Calculated properties

[HSE06+D3] Se2PtS6 in C2/m: mean distance from Se to its 5 nearest neighbours = 2.465 Å
[HSE06 hybrid DFT] SrYAuSe3 in P2_1/m: mean distance from Se to its 5 nearest neighbours = 2.938 Å
[DFT (PBEsol)] Sb4As2Se3 in C2/m: mean distance from Se to its 5 nearest neighbours = 2.969 Å
[r2SCAN meta-GGA] Sc4AsTe2Se2 in C2/m: mean distance from Se to its 5 nearest neighbours = 2.796 Å, mean distance from Te to its 5 nearest neighbours = 2.920 Å
[r2SCAN meta-GGA] Pb6TeSe3Br4 in P1: mean distance from Se to its 5 nearest neighbours = 3.030 Å
[r2SCAN meta-GGA] TaTeSe3 in Ama2: mean distance from Se to its 5 nearest neighbours = 2.845 Å
[r²SCAN+D3(BJ)] Ti6TeSe5 in Cmm2: mean distance from Se to its 5 nearest neighbours = 2.608 Å